Computed values

crystal & symmetry & functional & result \\
\hline
Fe$_3$NiSi$_2$ & Amm2 & DFT (PBEsol) & average nearest-neighbor distance around Ni (CN = 14) 2.568 Å \\
Ru2Ni3PtAl6 & Cm & r2SCAN meta-GGA & average nearest-neighbor distance around Ni (CN = 14) 2.707 Å; average nearest-neighbor distance around Pt (CN = 14) 2.727 Å \\
Ru$_2$NiPt$_3$Al$_6$ & Cm & r2SCAN meta-GGA & average nearest-neighbor distance around Ni (CN = 14) 2.759 Å; average nearest-neighbor distance around Pt (CN = 14) 2.779 Å \\